First-principles data

| compound | symmetry | system | theory | solution energy of Y on the Zr site [eV] | heat of solution of yttrium on the zirconium sublattice at the solubility limit [eV] | Y_Zr defect relaxation volume ΔV_rel [Å^3] |
|---|---|---|---|---|---|---|
| zirconium monogermanide | Cmcm | dilute-limit Y incorporation | r2SCAN | -1.57 | 0.23 | 7.3 |